TASK run on interstitial O near the interface of amorphous Al2O3 on amorphous SiO2, 0.9 Å into the amorphous Al2O3 from interface 2, bonded to 4 Al at charge +2, bonded to 4 Al at charge -2 (remark: one site in one model; the defect moves or rebonds away from this site; a charge may be bound only by the small cell; the same calculation in HSE06 missed its lab check) finished: effective correlation energy U_eff at charge state -1 = -0.14 eV
HISS run on Se on Si's site near the interface of pseudomorphic Si0.75Ge0.25 on Si(001), 2.1 Å into the Si0.75Ge0.25 from interface 1, site bonded to 4 Si (remark: one site in one model; the same calculation in HSE06 missed its lab check) finished: effective correlation energy U_eff at charge state +1 = 0.39 eV